Calculated properties

In-Zn-O in the amorphous phase (In:Zn at. ratio 1:3), O atom (bonded to 1 In and 2 Zn; to 2 In and 2 Zn without the defect; 2.83 Å from the defect) at an O vacancy (charge +2; the missing O was bonded to 4 Zn; nearest metals Zn at 2.4 Å, Zn at 2.5 Å, Zn at 2.6 Å, Zn at 2.6 Å and Zn at 3.3 Å) by HSE06 on r2SCAN geometries (remark: such values missed their lab check; a learned potential made the glass; includes a lasting rearrangement of the glass) => nuclear quadrupole coupling constant C_Q of ¹⁷O 3.70 MHz